## amorphous SiO2 with 4.1 OH per nm², band of the O-H stretch of hydrogen-bonded OH bonded to Si (one mode per cell) at the reacting site before the step O-H* + O-HfBr3* → (O)2HfBr2* + HBr (earlier: HfBr4 binds at O-H and loses Br as HBr), 1.5 nm² cell
r²SCAN+rVV10 results
remark: such values missed their lab check in r2SCAN+rVV10; one small patch, and a learned potential made the glass
harmonic vibrational frequency: 3518 cm-1
harmonic wavenumber after deuteration (H → D): 2567 cm-1

## hydroxylated alpha-Al$_2$O$_3$ (0001) carrying 15.3 × 10¹⁴ bridging OH/cm², band of the bend of CH bonded to two C and Ru (the 6th highest in wavenumber of 7 such; one mode per cell) at the reacting site after the step Ru(chd)(CO)3 → Ru(chd)(CO)2* + CO (chd = 1,3-cyclohexadiene), 1.4 nm² supercell
GGA-PBEsol results
remark: such values missed their lab check in r2SCAN+rVV10; the product may have lower forms
harmonic vibrational frequency: 893 cm-1

## (0001) face of beta-Si$_3$N$_4$ carrying 6.0 NH$_2$ sites and 6.0 NH sites per nm², band of the Hf-N stretch of NH bonded to Hf and N (mixed with the rock of NH2 bonded to Hf and Si; one mode per cell) at the reacting site after the step N-HfCl3* + N2H4 → N-HfCl2(NHNH2)* + HCl (earlier: HfCl4 binds at N-H and loses Cl as HCl), 1.5 nm² supercell
r²SCAN+rVV10 results
remark: such values missed their lab check in r2SCAN+rVV10; the product may have lower forms; less sure, as it couples to atoms that were held
harmonic vibrational frequency: 473 cm-1

## bare Mo(110), band of the in-plane vibration of H bonded to three Mo (the highest in wavenumber of 3 such; one mode per cell) at the reacting site after the step SiH3* → SiH2* + H* (earlier: SiH4 dissociates at its bond to H), 1.1 nm² cell
GGA-PBEsol results
remark: such values missed their lab check in r2SCAN+rVV10; the product may have lower forms
harmonic vibrational frequency: 930 cm-1

## hydroxylated (-111) surface of monoclinic HfO$_2$ with 2.3 terminal OH/nm² and 2.3 bridging OH/nm², band of the bend of OH bonded to two Hf (the highest in wavenumber of 3 such; one mode per cell) at the reacting site before the step O-H* + O-HfCl3* → (O)2HfCl2* + HCl (earlier: HfCl4 binds at O-H and loses Cl as HCl), 1.3 nm² supercell
rev-vdW-DF2 results
remark: such values missed their lab check in r2SCAN+rVV10
harmonic vibrational frequency: 1081 cm-1

## bare Ir(111), loss peak (mostly the antisymmetric C-H stretch of CH3 bonded to Si) in the infrared difference spectrum (after less before, reacting groups only, field normal to the surface, 20 cm-1 line width) of the step SiMe3* → SiMe2* + Me* (earlier: SiMe3(NMe2) dissociates at its bond to NMe2), 1.0 nm² cell
r²SCAN+rVV10 results
remark: such values missed their lab check in r2SCAN+rVV10; the product may have lower forms
harmonic vibrational frequency: 3070 cm-1

## clean (2 × 1) Si(001) surface, band of the Ge-Si stretch of SiH3 bonded to Ge (one mode per cell) at the reacting site after the step SiH4(g) → SiH3* + H* (at neighbouring atoms of two dimers in one row (bare Si and bare Ge)), 2.4 nm² supercell
rev-vdW-DF2 results
remark: the product may have lower forms
harmonic vibrational frequency: 337 cm-1

## hydroxylated β-Ga$_2$O$_3$(010) surface with 5.8 terminal and 5.8 bridging OH groups per nm², band of the antisymmetric Ga-O stretch of OH bonded to two Ga (mixed with the Ga-O stretch of OH bonded to Ga; 8 modes per cell), 1.4 nm² supercell
r²SCAN+rVV10 results
remark: such values missed their lab check in r2SCAN+rVV10; noisy force constants; less sure, as it couples to atoms that were held
intensity-weighted centroid of the harmonic frequencies: 591 cm-1
harmonic wavenumber after deuteration (H → D): 569 cm-1

## wurtzite GaN, defect pair of P replacing N and Fe replacing Ga, charge -1, Cs symmetry, local vibrational mode: the 3rd highest of 3, in a phonon gap
HSE06 at r²SCAN's lattice results
remark: its lab check passed, but had no case like this
harmonic frequency: 452 cm-1